DFT (PBE) predicts that a neutral Mo monovacancy in MoP in P3m1 (36-atom cell, P-rich growth conditions) has a formation enthalpy of 0.8 eV.